Simulation summary

| crystal | space group | theory | ΔH_mix relative to NaAlSi2O6 (C2/c) and LiAlSi2O6 (C2/c) [meV atom⁻¹] |
|---|---|---|---|
| NaLiAl2Si4O12 | No. 5 | DFT-PBEsol | 5.565 |